First-principles data

r²SCAN+rVV10 predicts that Sc-Mo co-doped Pbcn Hf0.5Zr0.5O2 (12.5 cat.% Sc, 6.25 cat.% Mo) (stress-free, one quasi-random Hf13Zr13Sc4Mo2O64 cell) has a Mo effective coordination number of 5.0, a mean bond length at Mo sites of 1.874 Å, an O effective coordination number of 2.8 and a mean bond length at O sites of 2.059 Å.